{"formula": "CoSb6Te2", "sg": "P-62m", "case": "at 2 GPa", "xc": "r²SCAN+SOC", "DOS at the Fermi level [states/eV per atom]": 0.608}
{"formula": "Ga₃Al₄NAs₆", "sg": "#160", "xc": "PET-OMAD-S+D3(BJ) (machine-learned potential)", "frequency of the lowest Γ-point optical mode (negative values denote imaginary frequencies) [cm^-1]": 32.41}
{"formula": "CrVSe₄", "sg": "#74", "case": "at p = 0.5 GPa", "xc": "MACE-MPA-0 (machine-learned potential)", "average volume per atom [Å^3/atom]": 21}
{"formula": "rutile-type NiF₂", "xc": "MACE-MPA-0 (machine-learned potential)", "remark": "without LO-TO splitting", "top zone-centre optical mode [cm^-1]": 469}
{"formula": "Ti2AlN", "sg": "P63/mmc", "case": "-2% biaxial strain in the (0001) plane", "xc": "BLYP", "electronic DOS in a window of about ±0.2 eV centered on the Fermi energy [states/eV per atom]": 0.460}
{"formula": "WMoO₆", "case": "two-dimensional crystal, uniaxial Δa/a0 = +2.4% at fixed transverse dimensions, with a the shortest lattice vector", "xc": "DFT (r2SCAN)", "remark": "doubtful", "ionization potential (IP) [eV]": 8.5}
{"formula": "CdGa₂As₂", "sg": "#65", "xc": "r²SCAN+D3(BJ)", "average volume per atom [Å^3/atom]": 20}
{"formula": "Al₃As₂Sb", "sg": "#6", "xc": "AM05", "electron band mass [m_e]": 0.13}
{"formula": "Pb₂TiRuO₆", "sg": "#123", "xc": "DFT (r2SCAN)", "electronic DOS in a window of about ±0.2 eV centered on the Fermi energy [states/eV per atom]": 0.136}
{"formula": "Al5As4Sb", "sg": "I-4m2", "case": "-1% biaxial strain in the (001) plane", "xc": "DFT-PBEsol", "remark": "doubtful", "total (electronic + ionic) dielectric constant": 12}
{"formula": "Mg₇PbSe₆Te₂", "sg": "#38", "case": "+2.4% strain along the [001] axis, no transverse cell relaxation", "xc": "PBE+D3(BJ)", "E_strain [meV atom⁻¹]": 2.605, "uniaxial stress σ (positive in tension) [GPa]": 1.182}
{"formula": "CaLa₂TiO₆", "sg": "#14", "case": "+1.5% strain along the [010] axis, no transverse cell relaxation", "xc": "DFT-PBEsol", "remark": "doubtful: the differences between the cells may be largely numerical noise or rounding", "electron band mass [m_e]": 1.68}